r²SCAN predicts that Al2In2NPAs2 [Amm2, No. 38] has a mean In NN distance of 2.427 Å.
r²SCAN predicts that In4NP3 [Cm, No. 8] has a mean In NN distance of 2.298 Å.
r²SCAN gives Al3InNP3 [Cm, No. 8] a mean In NN distance of 2.282 Å and a mean Al NN distance of 2.037 Å.
r²SCAN gives AlIn3NPAs2 [Amm2, No. 38] a mean In NN distance of 2.348 Å.
r²SCAN gives Sr2Ni2InSn5 [Amm2, No. 38] a mean In NN distance of 2.505 Å.
HSE06 predicts that In4BNP4 [Cm, No. 8] has a mean In NN distance of 2.381 Å.
r²SCAN gives In4N2PAs [Cm, No. 8] a mean In NN distance of 2.235 Å.
r²SCAN predicts that AcInTe2 [P21/m, No. 11] has a mean In NN distance of 2.892 Å.